Calculated properties

According to r²SCAN, GdAc₅O₈ (gadolinium actinium oxide) in P3m1 has a net magnetic moment μ of 0.00 μ_B/atom. At the r²SCAN level, Ba₂Bi₂OSe₄ in Pnma shows a net magnetic moment μ of 0.00 μ_B/atom. At the r²SCAN level, Ta₃CoB₄ (tantalum cobalt boride) in C2/m shows a net magnetic moment μ of 0.00 μ_B/atom. At the r2SCAN+U level, NiWSiO6 in Pna21 (remark: the magnetic order is undecided) shows a net magnetic moment μ of 0.22 μ_B/atom. At the r²SCAN level, Sc₂GaO₄ (scandium gallium oxide) in Pc shows a net magnetic moment μ of 0.00 μ_B/atom. At the r²SCAN level, niobium dioxyfluoride in Cmcm shows a net magnetic moment μ of 0.00 μ_B/atom. At the r2SCAN+rVV10 level, Y₃RuSb₄ (yttrium ruthenium antimonide) in R3̄m shows a net magnetic moment μ of 0.00 μ_B/atom. According to r²SCAN, SrBeScBO₅ in Cm has a net magnetic moment μ of 0.00 μ_B/atom. At the r2SCAN+rVV10 level, thallium(I) telluride in P6₃/mmc shows a net magnetic moment μ of 0.00 μ_B/atom. At the r2SCAN+rVV10 level, Cu6InP3 in P4/nmm shows a net magnetic moment μ of 0.00 μ_B/atom. At the r²SCAN level, lanthanum monofluoride in F4̄3m shows a net magnetic moment μ of 0.00 μ_B/atom. According to r²SCAN, AgInSb₂ (silver indium antimonide) in P4₂/mmc has a net magnetic moment μ of 0.00 μ_B/atom.